We ran BEEF-vdW on tetragonal LiSrSF (P4/nmm, No. 129) and found that its hole conductivity effective mass (directional harmonic mean) is 1.064 m0, its VRH shear modulus G is 29.94 GPa, its modulus of elasticity (Hill average) is 74.37 GPa, its second-order elastic constant C$_{11}$ is 106.1 GPa and its second-order elastic constant C$_{12}$ is 14.56 GPa.
We ran r2SCAN on HgZn4S4Se (Imm2) and found that its hole conductivity effective mass (directional harmonic mean) is 0.370 m0.